Ba2YFe3O8 (#123), evaluated at temperature T = 300 K by r2SCAN+U → median vg (heat carriers, highest-κ direction) 2.7 km/s, median lifetime of heat-carrying phonons along the direction of highest thermal conductivity 5.2 ps
Ge2Se3 (R-3m), at 300 K by r2SCAN+rVV10 → median vg (heat carriers, highest-κ direction) 1.7 km/s, median lifetime of heat-carrying phonons along the direction of highest thermal conductivity 4.2 ps
K2SnO3 (#62), evaluated at temperature T = 300 K by r²SCAN → median group velocity of heat-carrying phonons along the direction of lowest thermal conductivity 1.5 km/s, median τph (heat carriers, lowest-κ direction) 1.8 ps
Cr2TiO4 (#141), evaluated at temperature T = 600 K by r2SCAN+U → median group velocity of heat-carrying phonons along the direction of lowest thermal conductivity 1.3 km/s, median τph (heat carriers, lowest-κ direction) 5.1 ps
Cs2Au2SnS4 (Fddd), at 300 K by r2SCAN+rVV10 → median group velocity of heat-carrying phonons along the direction of lowest thermal conductivity 0.96 km/s, median τph (heat carriers, lowest-κ direction) 32 ps
PrPS (#62), evaluated at temperature T = 600 K by r²SCAN → median group velocity of heat-carrying phonons along the direction of lowest thermal conductivity 1.9 km/s, median τph (heat carriers, lowest-κ direction) 9.8 ps
Sr2BN2F (#62), evaluated at temperature T = 300 K by r²SCAN → median vg (heat carriers, highest-κ direction) 1.9 km/s, median lifetime of heat-carrying phonons along the direction of highest thermal conductivity 5.3 ps
V3WSe8 (Cm), at 600 K by r2SCAN+rVV10 → median vg (heat carriers, highest-κ direction) 2.2 km/s, median lifetime of heat-carrying phonons along the direction of highest thermal conductivity 13 ps